First-principles data

## Zr in place of one Ta atom 3.3 Å below the Si-terminated TaSi2(10-12) surface
r2SCAN+rVV10 on rescaled rev-vdW-DF2 geometries results
remark: the same calculation in rev-vdW-DF2 missed its lab check on pure metals
formation energy of substitutional Zr on the Ta site (referenced to the elemental solids): -0.12 eV
E_seg (vs. equivalent site 4.2 Å deep, negative when this site is preferred): -0.14 eV

## Zn-for-Ni substitution in amorphous Ni50Ta50, mean over sites
RPBE on r2SCAN geometries results
remark: not checked against measurements; a learned potential made the glass; only 2 sites gave a value
E_sub (vs. bulk Zn and bulk Ni): 0.63 eV

## Ti in place of one Si atom 0.3 Å below the Si-terminated C49-TiSi2(021) surface, axes a < c < b
r2SCAN+rVV10 on rescaled rev-vdW-DF2 geometries results
remark: the same calculation in rev-vdW-DF2 missed its lab check on pure metals; the real surface would probably be partly covered by its own adatoms
formation energy of substitutional Ti on the Si site (referenced to the elemental solids): 0.67 eV
E_seg (vs. equivalent site 5.1 Å deep, negative when this site is preferred): -0.60 eV

## Mo_Ru in RuAl(110) (Al/Ru-terminated, site depth 4.2 Å)
RPBE on rescaled rev-vdW-DF2 geometries results
remark: the same calculation in rev-vdW-DF2 missed its lab check on pure metals
formation energy of substitutional Mo on the Ru site (referenced to the elemental solids): 1.05 eV

## one palladium atom replacing silicon 2.1 Å into CsCl-type RuSi from the (110) facet terminated by ruthenium and silicon
RPBE on rescaled rev-vdW-DF2 geometries results
remark: the same calculation in rev-vdW-DF2 missed its lab check on pure metals
formation energy of substitutional Pd on the Si site (referenced to the elemental solids): 2.18 eV
E_seg (vs. equivalent site 4.2 Å deep, negative when this site is preferred): -0.10 eV

## substitutional Zr on one Al site 4.0 Å below the Al-terminated Al3Ti(110) surface
RPBE on rescaled rev-vdW-DF2 geometries results
remark: the same calculation in rev-vdW-DF2 missed its lab check on pure metals
formation energy of substitutional Zr on the Al site (referenced to the elemental solids): 0.44 eV

## substitutional Zr on one Si site 1.9 Å below the Si-terminated PtSi(011) surface, axes b < a < c
r2SCAN+rVV10 on rescaled rev-vdW-DF2 geometries results
remark: the same calculation in rev-vdW-DF2 missed its lab check on pure metals
formation energy of substitutional Zr on the Si site (referenced to the elemental solids): 0.27 eV
E_seg (vs. equivalent site 5.1 Å deep, negative when this site is preferred): -0.01 eV

## Si-for-Ru substitution in amorphous Ru46W28N26, mean over sites
RPBE on r2SCAN geometries results
remark: not checked against measurements; a learned potential made the glass; only 2 sites gave a value
E_sub (vs. bulk Si and bulk Ru): -0.90 eV

## Hf-for-Ni substitution in amorphous Ni50Ta50, mean over sites
r2SCAN results
remark: not checked against measurements; a learned potential made the glass; only 2 sites gave a value
E_sub (vs. bulk Hf and bulk Ni): 1.12 eV

## Au-for-W substitution in amorphous Ni55W45, mean over sites
PBEsol on r2SCAN geometries results
remark: not checked against measurements; a learned potential made the glass; only 1 site gave a value
E_sub (vs. bulk Au and bulk W): 0.67 eV

## Zr in place of one Nb atom 1.2 Å below the Si-terminated NbSi2(10-12) surface
r2SCAN+rVV10 on rescaled rev-vdW-DF2 geometries results
remark: the same calculation in rev-vdW-DF2 missed its lab check on pure metals
formation energy of substitutional Zr on the Nb site (referenced to the elemental solids): -0.24 eV
E_seg (vs. equivalent site 4.1 Å deep, negative when this site is preferred): -0.51 eV

## Nb_Ir defect 1.8 Å below the Ir(100) surface
BEEF-vdW on rescaled rev-vdW-DF2 geometries results
remark: the same calculation in rev-vdW-DF2 missed its lab check on pure metals; the real surface reconstructs, unlike this one
formation energy of substitutional Nb on the Ir site (referenced to the elemental solids): -2.24 eV
E_seg (vs. equivalent site 3.8 Å deep, negative when this site is preferred): -0.51 eV

## substitutional Pt at a lattice site 5.2 Å below the ferromagnetic Ni(100) surface
RPBE on rescaled rev-vdW-DF2 geometries results
remark: the same calculation in rev-vdW-DF2 missed its lab check on pure metals
formation energy of substitutional Pt on the Ni site, referenced to solid Pt and ferromagnetic solid Ni: -0.22 eV

## Sc-terminated ScSi(010) with one Si atom 2.1 Å below the surface replaced by Sb, axes c < a < b
rev-vdW-DF2 results
remark: this method missed its lab check on pure metals
substitution energy of Sb for Si (Sb referenced to gas-phase SbH3 minus 3/2 H2, Si to solid Si): -0.76 eV

## Pd substituting for one Al atom at a depth of 2.3 Å in Al-terminated θ-CuAl2(001)
BEEF-vdW on rescaled rev-vdW-DF2 geometries results
remark: the same calculation in rev-vdW-DF2 missed its lab check on pure metals
formation energy of substitutional Pd on the Al site (referenced to the elemental solids): -0.80 eV
E_seg (vs. equivalent site 4.7 Å deep, negative when this site is preferred): 0.01 eV

## Ag-for-Ni substitution in amorphous Ni55W45, mean over sites
PBEsol on r2SCAN geometries results
remark: not checked against measurements; a learned potential made the glass
E_sub (vs. bulk Ag and bulk Ni): 1.74 eV

## K-for-Zr substitution in amorphous Zr41Si11N48, mean over sites
PBEsol on r2SCAN geometries results
remark: not checked against measurements; a learned potential made the glass
E_sub (vs. bulk K and bulk Zr): 4.21 eV

## Al-terminated NiAl(100) with one Ni atom 4.3 Å below the surface replaced by Cu
rev-vdW-DF2 results
remark: this method missed its lab check on pure metals; the clean slab may be magnetic
formation energy of substitutional Cu on the Ni site, referenced to solid Cu and ferromagnetic solid Ni: 0.89 eV

## Pd_Nb defect 4.6 Å below the Nb(110) surface
rev-vdW-DF2 results
remark: this method missed its lab check on pure metals
formation energy of substitutional Pd on the Nb site (referenced to the elemental solids): -0.89 eV

## F in place of one Ru atom in the top plane of the Ru(10-11) surface, F relaxes off the site
RPBE on rescaled rev-vdW-DF2 geometries results
remark: the same calculation in rev-vdW-DF2 missed its lab check on pure metals
F-for-Ru substitutional energy with μ(F) = E(HF, gas) − ½E(H2, gas) and μ(Ru) = E(solid Ru) per atom: 0.35 eV
E_seg (vs. equivalent site 4.4 Å deep, negative when this site is preferred): -4.33 eV

## K on Mo's site in amorphous Mo2C, mean over sites
r2SCAN results
remark: not checked against measurements; a learned potential made the glass
E_sub (vs. bulk K and bulk Mo): 5.06 eV

## Nb in place of one Rh atom in the top plane of the stepped Rh(211) surface
rev-vdW-DF2 results
remark: this method missed its lab check on pure metals
formation energy of substitutional Nb on the Rh site (referenced to the elemental solids): -1.38 eV
E_seg (vs. equivalent site 4.5 Å deep, negative when this site is preferred): 0.28 eV

## Li-for-Ir substitution in amorphous Ir45Ta55, mean over sites
PBEsol on r2SCAN geometries results
remark: not checked against measurements; a learned potential made the glass; only 2 sites gave a value
E_sub (vs. bulk Li and bulk Ir): 1.24 eV

## In substituting for one Si atom at a depth of 5.1 Å in Si/Ti-terminated Ti5Si3(0001)
BEEF-vdW on rescaled rev-vdW-DF2 geometries results
remark: the same calculation in rev-vdW-DF2 missed its lab check on pure metals; run without spin, though it may be magnetic
substitution energy of In for Si (In referenced to gas-phase InH3 minus 3/2 H2, Si to solid Si): 0.46 eV